formula  case  functional  remark  C_Q(⁷¹Ga) [MHz]
a-InGaZnO₄ model prepared by cooling at 270 K/ps  Ga atom (bonded to 5 O at 1.85 to 2.03 Å) (the higher in coupling of 2 such), defect-free, quenched sample 3  HSE06 on r²SCAN geometries  such values missed their lab check; a learned potential made the glass; the sign means little, as η is near 1  12.1
amorphous phase of In-Ga-Zn-O with 1:2:1 cation stoichiometry  Ga atom (bonded to 5 O at 1.88 to 2.04 Å) (the lower in coupling of 2 such), defect-free, quenched sample 4  HSE06 on r²SCAN geometries  such values missed their lab check; a learned potential made the glass  -11.3